RbNa3Mg4F12 (space group Pmc21)
functional: r2SCAN meta-GGA
mean atomic volume: 11.9 Å³ per atom

KTiO2F (space group Pmma)
functional: r2SCAN+rVV10
mean atomic volume: 12.2 Å³ per atom